ethylcyclopentadienyl on the Mo(110) surface, 1.75 nm² cell by RPBE//rev-vdW-DF2 (remark: not checked against measurements) → mean formation energy per adsorbate (0.6 per nm², against CH4(g) and H2(g)) 6.84 eV, mean formation energy per adsorbate (1.1 per nm², against CH4(g) and H2(g)) 6.99 eV, mean formation energy per adsorbate (1.7 per nm², against CH4(g) and H2(g)) 7.04 eV, mean formation energy per adsorbate (2.3 per nm², against CH4(g) and H2(g)) 7.18 eV, mean formation energy per adsorbate (2.9 per nm², against CH4(g) and H2(g)) 7.44 eV, mean formation energy per adsorbate (3.4 per nm², against CH4(g) and H2(g)) 7.91 eV